Simulation summary

KCrF2Cl2 (space group P4/mmm) by MACE-MPA-0 (machine-learned potential) (remark: not the ground state) => compression modulus 44 GPa
KBa2BiO5 (space group Immm), -1% biaxial strain in the (010) plane by HSE06 hybrid DFT => a-axis lattice constant 4.228 Å, lattice constant b 6.534 Å, length of lattice vector c 12.02 Å, D_calc 6.028 g/cm³, average nearest-neighbor distance 2.320 Å, minimum first-shell coordination distance d_min of Bi 2.091 Å
Co2AgCu (space group Cm) by HSEsol (remark: doubtful: the cells may be in different spin or electronic states, so their differences needn't come from the stated change) => magnetic moment 0.99 μB/atom
SO3 (space group P21/c) by r²SCAN+D3(BJ) => orientationally averaged effective hole mass (harmonic average) 3.453 m₀
MgHF (space group Pmn21) by TASK => calculated Eg (direct) 7.871 eV
SnZrBr6 (space group C2/m) by rev-vdW-DF2 (remark: without LO-TO splitting) => top zone-centre optical mode 215 cm⁻¹
Ba7GaBi2O2 (space group I4/mmm) by MACE-MPA-0 (machine-learned potential) => C44 12.75 GPa, VRH Poisson's ratio 0.282, polycrystalline longitudinal sound velocity 2.995 km/s, vt (polycrystal) 1.651 km/s, Debye temperature (elastic) 166.1 K
tetragonal SrCuO2 by optB88-vdW => C13 43.02 GPa, C33 169.0 GPa, C44 53.92 GPa, VRH Poisson's ratio 0.249, polycrystalline longitudinal sound velocity 6.029 km/s, vt (polycrystal) 3.484 km/s
La6SiPb2 (space group Amm2) by r2SCAN meta-GGA => D_calc 7.224 g/cm³, average nearest-neighbor distance 3.169 Å, a-axis lattice constant 4.513 Å, lattice constant b 14.83 Å, length of lattice vector c 8.764 Å, average nearest-neighbor distance at the 8-coordinate Si site 3.148 Å
C10H10I2CdN6O2 (space group P-1) by rVV10 (remark: without LO-TO splitting) => top zone-centre optical mode 3426 cm⁻¹
HfWTi3C5 (space group R3m), at 6 GPa by r2SCAN meta-GGA => volumetric strain -2.033 %
C8O4Te2 (space group Pca21) by TASK => calculated Eg (direct) 1.754 eV
CsCl-type RhIn, +1.5% biaxial strain in the (001) plane by r2SCAN meta-GGA => D_calc 10.85 g/cm³, average nearest-neighbor distance 2.788 Å, minimum first-shell coordination distance d_min of Rh 2.788 Å, maximum distance from Rh to its first-shell neighbors 2.788 Å, strain perpendicular to the (001) plane -2.158 %
La3Mn2O7 (space group I4/mmm) by mBEEF => magnetic moment 0.75 μB/atom
Sc3Hf2ZrRu3Ir3 (space group Imm2), -1.5% biaxial strain in the (010) plane by HSE06 hybrid DFT => density of states N(E) averaged over approximately EF ± 0.4 eV 0.173 states/eV per atom
La3FeGaS7 (space group P63), spins alternating (0001) planes by r2SCAN meta-GGA => density of states N(E) averaged over approximately EF ± 0.4 eV 0.222 states/eV per atom, maximum atom-resolved spin moment 3.269 μB
CsRbAgAs (space group P21/m) by HSE06 hybrid DFT => calculated bandgap energy 1.67 eV
MoF6 (space group Im-3m), at 6 GPa by r²SCAN+D3(BJ) => wavenumber of the lowest-lying optical phonon at the Brillouin zone centre (negative if imaginary) -129.7 cm⁻¹
Cd5S4Se (space group I4/m), +2% uniaxial strain along [001] by mBJ => strong-absorption onset (α = 10 μm⁻¹) 3.353 eV, optical reflectance for 589 nm light 21.58 %, index of refraction at 589 nm 2.735, absorption index k at 589 nm 0.002, index of refraction at 193 nm 1.765, absorption index k at 193 nm 1.753
CaIn2SiO6 (space group Cc), -2.4% biaxial strain in the (001) plane by r2SCAN meta-GGA (remark: doubtful) => orientationally averaged effective hole mass (harmonic average) 2.187 m₀
MgSc5Ni3Au3 (space group Imm2) by DFT (PBEsol) => volume 17.0 A^3/atom
YbSb2O4I (space group P4/mmm) by SCAN => density of states N(E) averaged over approximately EF ± 0.2 eV 0.315 states/eV per atom
Ag8Ni (space group I4/mmm) by HSE06 hybrid DFT => volume 16.9 A^3/atom
SrPdCl6 (space group R-3) by DFT-LDA => heat of formation -1.36 eV atom⁻¹